Simulation summary

| Compound | System | Functional | Remark | Result |
|---|---|---|---|---|
| SiH2I2* → SiHI2* + H* on Si-terminated Mo3Si(110) with 8.9 Si/nm² preadsorbed | simulation cell of 1.35 nm² in the surface plane | optB88-vdW//rev-vdW-DF2 | the same calculation in rev-vdW-DF2 missed its lab check on clean surfaces' barriers; DFT didn't follow the whole path | barrier height from the adsorbed reactant to the transition state 0.26 eV; apparent activation energy relative to the gas-phase reactant -0.50 eV |
| the reaction Al(dmap)* → Al* + dmap* on Al/Cu-terminated η2-CuAl(001) (axes b < c < a) | dmap: 1-dimethylamino-2-propoxide | RPBE//rev-vdW-DF2 | DFT didn't follow the whole path | barrier height from the adsorbed reactant to the transition state 1.23 eV |
| SiI3CH3* dissociation to SiI2CH3* and I* on Mo/Si-terminated t-MoSi2(110) | - | rev-vdW-DF2 | this method missed its lab check; the saddle has no imaginary mode on a rigid slab; the barrier may be too low, as DFT didn't follow the whole path; an earlier saddle may be higher | barrier height from the adsorbed reactant to the transition state 0.27 eV; apparent activation energy relative to the gas-phase reactant -2.65 eV |
| reaction Ru(tmm)(CO)3* → Ru(tmm)(CO)2* + CO* on Ru(10-15) precovered with 2.4 tmm per nm² | 1.69 nm² cell, tmm: trimethylenemethane | RPBE//rev-vdW-DF2 | a ligand is bound by another atom than usual; the reactant is unbound in this method, so this means little | barrier height from the adsorbed reactant to the transition state 0.00 eV |
| elementary step SiH3N(CH3)2* → SiH2N(CH3)2* + H* on TaSi2(10-12) (Si termination) with CH3 pre-adsorbed at 7.9 per nm² | simulation cell of 1.53 nm² in the surface plane | optB88-vdW//rev-vdW-DF2 | the same calculation in rev-vdW-DF2 missed its lab check on clean surfaces' barriers; the surface itself rearranges; an adsorbed state may be short-lived; it may split as it lands; the layer has a lower arrangement that the search missed | barrier height from the adsorbed reactant to the transition state 1.07 eV |
| hydrogen loss from adsorbed Ti(CH3) (Ti(CH3)* → Ti(CH2)* + H*) on the Si/Ti-terminated C54-TiSi2(131) slab with bulk axes a < b < c | - | r2SCAN+rVV10//rev-vdW-DF2 | the same calculation in rev-vdW-DF2 missed its lab check | barrier height from the adsorbed reactant to the transition state 1.13 eV |
| Zn(C2H5)F* → Zn(C2H5)* + F* on Pt(111) | - | RPBE//rev-vdW-DF2 | - | barrier height from the adsorbed reactant to the transition state 0.17 eV; apparent activation energy relative to the gas-phase reactant -0.02 eV |
| elementary step SiH3Cl* → SiH3* + Cl* on the Cp-precovered (4.0 per nm²) Si-terminated CoSi2(111) surface | simulation cell of 1.49 nm² in the surface plane | rev-vdW-DF2 | this method missed its lab check on clean surfaces' barriers; the layer has a lower arrangement that the search missed; a structure isn't fully relaxed; a lower path, on which other bonds change too, may exist; the barrier may be too low, as DFT didn't follow the whole path | barrier height from the adsorbed reactant to the transition state 1.68 eV; apparent activation energy relative to the gas-phase reactant 1.30 eV |
| the reaction vtms* → Si(CH3)2(CHCH2)* + CH3* on Al/Cu-terminated θ-CuAl2(101) | vtms: vinyltrimethylsilane, SiC5H12 | r2SCAN+rVV10//rev-vdW-DF2 | the same calculation in rev-vdW-DF2 missed its lab check | barrier height from the adsorbed reactant to the transition state 1.28 eV; apparent activation energy relative to the gas-phase reactant 0.26 eV |
| surface reaction HCOOH(ads) → HCO(ads) + OH(ads) on CO-covered Mo(321) (9.0 CO per nm²) | simulation cell of 1.11 nm² in the surface plane | r2SCAN+rVV10//rev-vdW-DF2 | the same calculation in rev-vdW-DF2 missed its lab check on clean surfaces' barriers; the surface itself rearranges; the layer has a lower arrangement that the search missed; the barrier may be too high, as the path starts above the reactants' lowest state; the layer rearranges into a higher form than its reference, and a lower one may exist; the search may have missed a lower arrangement of the layer | barrier height from the adsorbed reactant to the transition state 0.41 eV |
| reaction CO* → C* + O* on Si-terminated NiSi2(111) precovered with 15.6 Si per nm² | simulation cell of 1.15 nm² in the surface plane | optB88-vdW//rev-vdW-DF2 | the same calculation in rev-vdW-DF2 missed its lab check on clean surfaces' barriers; the barrier may be too high, as the path starts above the reactants' lowest state; the surface itself rearranges | barrier height from the adsorbed reactant to the transition state 0.80 eV; apparent activation energy relative to the gas-phase reactant 0.66 eV |
| dissociation of adsorbed cyclo[C(CH3)(SiCl)CHCHCHCH] into adsorbed MeCp and adsorbed SiCl on Si-terminated ZrSi2(021), with axes c < a < b | - | rev-vdW-DF2 | this method missed its lab check | barrier height from the adsorbed reactant to the transition state 0.23 eV |
| transfer of one H atom from adsorbed cyclo[CH2CH2CH2CH2CH] to the surface, giving cyclo[CH2CH2CH2CHCH]*, on the silicon-terminated (110) facet of Mo5Si3 | - | RPBE//rev-vdW-DF2 | - | barrier height from the adsorbed reactant to the transition state 1.27 eV |
| the reaction AlI3* → AlI2* + I* on Al/Ni-terminated NiAl(110) precovered with 7.5 Cl per nm² | 0.94 nm² cell | optB88-vdW//rev-vdW-DF2 | the same calculation in rev-vdW-DF2 missed its lab check on clean surfaces' barriers; it may split as it lands; the saddle has no imaginary mode on a rigid slab | barrier height from the adsorbed reactant to the transition state 0.45 eV |
| reaction Ir(EtCp)(cod)* → Ir(cod)* + (EtCp)* on Ir(111) precovered with 5.6 CO per nm² | 1.61 nm² cell, cod: 1,5-cyclooctadiene | optB88-vdW//rev-vdW-DF2 | the same calculation in rev-vdW-DF2 missed its lab check on clean surfaces' barriers; the barrier may be too high, as the path starts above the reactants' lowest state; DFT didn't follow the whole path | barrier height from the adsorbed reactant to the transition state 1.37 eV |
| reaction SiH3N(CH3)2* → N(CH3)2* + SiH3* on Si-terminated MnP-type RhSi(011) (axes b < a < c) precovered with 7.6 Cl per nm² | simulation cell of 1.58 nm² in the surface plane | RPBE//rev-vdW-DF2 | the layer rearranges into a higher form than its reference, and a lower one may exist; the reactant is unbound in this method, so this means little | barrier height from the adsorbed reactant to the transition state 0.52 eV |